DFT results

- sapphire (alumina), defect pair of a Cl substitutional on O and a F substitutional on O: HSE06 net magnetic moment of the defect with charge +2 0 μ_B, net magnetic moment of the defect with charge 0 0 μ_B, net magnetic moment of the defect with charge -2 0 μ_B